DFT results

Ga2In2P3As (Pm) | DFT (PBEsol) (remark: doubtful: the gap is so narrow that the bands may be inverted) | hole conductivity effective mass (directional harmonic mean) 0.095 mₑ
anosovite-type tantalum(V) nitride, +2.25% [001]/[010] shear strain | DFT (r2SCAN) | hole conductivity effective mass (directional harmonic mean) 0.559 mₑ | E_strained − E_unstrained 2.529 meV atom⁻¹ | shear component of the stress tensor 2.800 GPa
gallium niobate (P2/c) | TASK (remark: doubtful) | hole conductivity effective mass (directional harmonic mean) 2.215 mₑ
SnGa4O7 (Pc) | DFT (PBEsol) (remark: doubtful) | hole conductivity effective mass (directional harmonic mean) 2.301 mₑ
C18H10Cl2 (P-1) | r2SCAN+D3(BJ) (remark: doubtful: the cell isn't fully relaxed) | hole conductivity effective mass (directional harmonic mean) 3.498 mₑ
CoLiCl3 (Cmc2_1) | rev-vdW-DF2 | hole conductivity effective mass (directional harmonic mean) 2.510 mₑ | highest spin moment of any atom 2.418 μB
C8H14O6Se2 (P-1) | r2SCAN+D3(BJ)-ATM | hole conductivity effective mass (directional harmonic mean) 3.999 mₑ
Sr2SeI2 (R-3m) | mBJ | hole conductivity effective mass (directional harmonic mean) 1.019 mₑ